Calculated properties

Ba3SrCa2F6 in C2/m / SevenNet-l3i5 (machine-learned potential) (remark: doubtful: it relaxed to a cell whose proportions differ from the given one's by over 8%) / Debye temperature from elastic constants: 190.3 K
TaCu2Al in P4/mmm / r²SCAN / Debye temperature from elastic constants: 378.7 K
In4NPAs2 in Amm2 / GGA-PBEsol / Debye temperature from elastic constants: 247.6 K
Al3As2Sb in Imm2 / PET-OMat-S (machine-learned potential) / Debye temperature from elastic constants: 342.9 K
Nb4Se3S in P-6m2 / PET-OMAD-S (machine-learned potential) / Debye temperature from elastic constants: 379.5 K
Zn$_{4}$HgCdS$_{2}$Te$_{4}$ in C222, no. 21 / LDA / Debye temperature from elastic constants: 215.2 K
La$_{2}$Gd$_{2}$O$_{3}$N in Pm, no. 6 / SevenNet-l3i5 (machine-learned potential) / Debye temperature from elastic constants: 336.8 K
Zn4SSe2Te in Pmm2 / GGA-PBEsol / Debye temperature from elastic constants: 274.0 K